| compound | symmetry | case | theory | remark | result |
|---|---|---|---|---|---|
| Ni interstitial in a-GeSe | - | charge state 0, averaged over the lowest-energy site in each cell | r2SCAN+rVV10 on r2SCAN geometries | not checked against measurements; a learned potential made the glass | solution energy with bulk nickel as the reference state -0.39 eV; solution energy relative to an isolated Ni atom -5.23 eV |
| Nb4N3 | I4/mmm | Pt on Nb's site, the lowest of the inequivalent sites | r2SCAN meta-GGA | not checked against measurements | Pt impurity formation energy, referenced to bulk Pt and bulk Nb 2.83 eV |
| Ti interstitial in a-Pd80Si20 | - | starting positions at the largest voids, after relaxation, mean over sites | PBEsol on r2SCAN geometries | not checked against measurements; a learned potential made the glass | solution energy with bulk titanium as the reference state -1.25 eV |
| TaN | P-6m2 | Rh on Ta's site, rich limits set by the pure elements or spontaneous vacancies, ignoring other compounds | optB86b-vdW on r2SCAN geometries | not checked against measurements | defect formation energy of dissolved Rh, Ta-rich chemical potentials, bulk Rh reference 3.62 eV; defect formation energy of dissolved Rh, N-rich chemical potentials, bulk Rh reference 0.95 eV |
| cubic NbC | Fm-3m, cubic | one Cl atom captured by the C monovacancy, Cl adjacent to 6 Nb and 12 C, including the cost of creating the vacancy, HCl as Cl source with H2 as by-product, elemental reservoir for the removed C | r2SCAN+rVV10 on rescaled r2SCAN geometries | not checked against measurements; the defect's cell may have distorted, which slightly raises its energy | energy of solution ΔE_sol (ZPE not included) 2.72 eV; impurity solution energy after r2SCAN zero-point correction 2.73 eV |
| ZrC | Fm-3m | Sc on Zr's site | PBEsol on r2SCAN geometries | not checked against measurements | Sc impurity formation energy, referenced to bulk Sc and bulk Zr 1.01 eV |
| an extra Nb atom in amorphous Ta50N32O18 | - | relaxed from the largest voids, mean over sites | PBEsol on r2SCAN geometries | not checked against measurements; a learned potential made the glass; the glass settled further at some sites | solution energy with bulk niobium as the reference state 0.11 eV |
| Sn interstitial in a-LaAlO3 | - | q = +1, midgap Fermi level, mean over the most stable site in each supercell | r2SCAN meta-GGA | not checked against measurements; a learned potential made the glass | solution energy with bulk tin as the reference state 1.62 eV; solution energy relative to an isolated Sn atom -1.51 eV |
| Ru interstitial in a-ZrSiO4 | - | q = +1, midgap Fermi level, mean over the most stable site in each supercell | PBEsol on r2SCAN geometries | not checked against measurements; a learned potential made the glass | solution energy with bulk ruthenium as the reference state 2.95 eV; solution energy relative to an isolated Ru atom -4.82 eV |
| Rh interstitial in a-MgSiO3 | - | q = -1, midgap Fermi level, mean over the most stable site in each supercell | r2SCAN meta-GGA | not checked against measurements; a learned potential made the glass | solution energy with bulk rhodium as the reference state 3.72 eV; solution energy relative to an isolated Rh atom -1.69 eV |
| hexagonal AlTi2N | P63/mmc, hexagonal | point defect O(i), lowest-energy site, O coordinated by 3 Al and 2 Ti, relative to gas-phase O2 | RPBE on rescaled r2SCAN geometries | not checked against measurements | energy of solution ΔE_sol (ZPE not included) -3.03 eV; impurity solution energy after r2SCAN zero-point correction -2.99 eV |
| hexagonal TaSi2 | P6222, hexagonal | point defect In(Si), element-rich limits at μi = μi(pure element) or where a vacancy formation energy reaches zero, other compounds neglected | r2SCAN meta-GGA | not checked against measurements | defect formation energy of dissolved In, Ta-rich chemical potentials, bulk In reference 1.18 eV; defect formation energy of dissolved In, Si-rich chemical potentials, bulk In reference 1.87 eV |